Within MACE-MPA-0+D3(BJ) (machine-learned potential), rhombohedral AlGaLa2O6 (#148) (remark: doubtful: the cell and its end members may not have kept one structure) is found to have a ΔH_mix relative to LaGaO3 (R-3c) and LaAlO3 (R-3c) of 3.217 meV per atom.